Simulation summary

Task: estimate the r2SCAN meta-GGA result for LaScZn<sub>2</sub>Ga<sub>2</sub> in No. 164.
Answer: maximum ρλ over the transport axes 39.0 ×10⁻¹⁶ Ω m²

Q: What does r2SCAN meta-GGA give for ThCr2Si2-type LaCo<sub>2</sub>P<sub>2</sub> in No. 139?
A: The maximum ρλ over the transport axes is 29.1 ×10⁻¹⁶ Ω m².